Computed values

* hydrogen-covered (100) face of Si₀.₅Ge₀.₅ (2×1 phase, one H bound to each dimer atom), band of the bend of SiH bonded to three Ge (2 modes per cell) at the reacting site before the step Si-H* + SiMe3(NMe2) → Si-SiMe3* + HNMe2, computational cell 1.2 nm² in area: r2SCAN+rVV10 (remark: one random arrangement of the alloy) intensity-weighted harmonic frequency ΣI_iω_i/ΣI_i 607 1/cm, harmonic wavenumber with deuterium substituted for hydrogen 451 1/cm
* amorphous Al2O3 with 7.2 OH per nm², etch step *Al + *OH + HCl(g) + H2O(g) → *Al-Cl + H2O(g) + H2O(g) (HCl turning OH into H2O, with H2O as the proton's relay), 1.11 nm² cell: r2SCAN+rVV10 (remark: not checked against measurements; one patch of a glass that a learned potential made; other bonds change too; the surface is metastable, as it has a lower form) ΔE_rxn (separated reactants → separated products) -0.45 eV, reaction energy before product desorption, relative to the separated reactants -1.72 eV, ΔE_des for both gaseous products 1.27 eV